Calculated properties

With rev-vdW-DF2//r2SCAN+rVV10, we obtain for Ge(111)–H (one H per surface Ge) after uptake of 7.2 O per nm² (1.25 nm² supercell) (remark: r2SCAN+rVV10 missed its lab check on level shifts) a shift of the vacuum level from the unmodified surface (against the potential deep in the slab) of 0.47 eV.